{"compound": "wurtz-stannite CdLi2S4Si", "system": "Li_Si", "method": "r2SCAN with HSE06 band edges", "no-phonon line energy for hole trapping by the defect in charge state 0 [eV]": 1.99, "Franck–Condon relaxation energy on hole trapping by the 0 charge state [eV]": 1.50, "avg. phonon energy (h⁺ capture at q = 0) [meV]": 17, "Huang–Rhys factor (lower bound) for hole capture in the 0 charge state": 88.7, "classical barrier ΔE_b for non-radiative hole capture in the 0 charge state [eV]": 0.04}